TiAgAl2 (I-4m2), neutral N interstitial, 36-atom cell by r2SCAN+D3(BJ)-ATM => DOS within ~0.4 eV of E$_F$ 0.693 states/eV per atom
CaPd4In2, (100) film, about 8 Å thick (on the ordered crystal's own axes), with Pb for the outermost In by EV93 (remark: doubtful) => DOS within ~0.2 eV of E$_F$ 0.596 states/eV per atom
rhombohedral Ta$_8$Ge$_5$ (#166), Si substituting for Ge (12-fold site), 1 of 10 replaced by DFT (r2SCAN) => substitutional energy -0.41 eV
orthorhombic HgS (#31), (100) facet, 9.6 Å thin film by DFT (PBEsol) => surface energy γ 0.04 J/m²